Calculated properties

A neutral vacancy on the O sublattice (VO) (site 4 of 6) in MnRbO2 (space group P-1, triclinic) (24-site supercell) was studied in HSE (remark: not the ground state; doubtful: a missing or small moment may come from starting with too little spin, or none), where its total spin moment ms of the cell equals 24 μ_B and its maximum local spin moment equals 3.841 μ_B. In substituting for W in scheelite-type BaWO4 (space group I41/a) (1 in 8) was studied in r²SCAN, where its total spin moment ms of the cell equals 3 μ_B and its maximum local spin moment equals 0.647 μ_B. Within r2SCAN+D3(BJ), Hf-site vanadium in Pt2SnHfSe8 (space group P2/m, monoclinic) (1 in every 4 substituted) (remark: doubtful: the moment doesn't fit the electron count, so bands are partly filled on this k-mesh) is found to have a total spin moment ms of the cell of 1.262 μ_B and a maximum local spin moment of 1.815 μ_B. Si-site Ag (AgSi) in chalcopyrite magnesium silicon arsenide (space group I-42d, tetragonal) (1 in every 16 substituted) was studied in vdW-DF2 (remark: doubtful: the moment doesn't fit the electron count, so bands are partly filled on this k-mesh), where its total spin moment ms of the cell equals 2.74 μ_B and its maximum local spin moment equals 0.215 μ_B. Within MGGAC, Li-site Hg (HgLi) in LuLiC2O6 (space group R-3, rhombohedral) (1 in every 4 substituted) is found to have a total spin moment ms of the cell of 0.998 μ_B and a maximum local spin moment of 0.481 μ_B. Hf-site In (InHf) in a sheet of HfSHBr (1 in every 9 substituted) was studied in LDA (remark: doubtful), where its total spin moment ms of the cell equals 0.478 μ_B and its maximum local spin moment equals 0.029 μ_B. Ag substituting for Zn (site 3 of 4) in BeZn4S3Te2 (space group R3m) (6.25% Ag) was studied in r2SCAN+D4 (remark: doubtful: the moment doesn't fit the electron count, so bands are partly filled on this k-mesh), where its total spin moment ms of the cell equals 0.556 μ_B and its maximum local spin moment equals 0.087 μ_B. Within vdW-DF-cx, Ga-site Zn (ZnGa) in GaNbO4 (gallium niobate) (space group I-4, tetragonal) (1 in every 4 substituted) is found to have a total spin moment ms of the cell of 0.999 μ_B and a maximum local spin moment of 0.110 μ_B. Within LDA, Se-site As (AsSe) (site 3 of 3) in Zn5Mg3S5Se3 (space group Pm, monoclinic) (1 in every 6 substituted) (remark: doubtful: the moment doesn't fit the electron count, so bands are partly filled on this k-mesh) is found to have a total spin moment ms of the cell of 0.556 μ_B and a maximum local spin moment of 0.274 μ_B. A neutral Li self-interstitial (Li_i) in MnLi2F5 (space group C2/c, monoclinic) (32-site supercell) was studied in GGA-PBEsol (remark: doubtful: the moment doesn't fit the electron count, so bands are partly filled on this k-mesh), where its total spin moment ms of the cell equals 0.532 μ_B and its maximum local spin moment equals 3.964 μ_B. Within vdW-DF, Mn-site Cr (CrMn) in MnBi2PdO6 (space group R3, rhombohedral) (1 in every 4 substituted) (remark: not the ground state; doubtful: the moment doesn't fit the electron count, so bands are partly filled on this k-mesh) is found to have a total spin moment ms of the cell of 10.26 μ_B and a maximum local spin moment of 2.866 μ_B. A neutral Li interstitial in Mg2RuFeO6 (space group R3) (40-atom cell) was studied in GGA-PBEsol (remark: doubtful), where its total spin moment ms of the cell equals 9 μ_B and its maximum local spin moment equals 3.314 μ_B.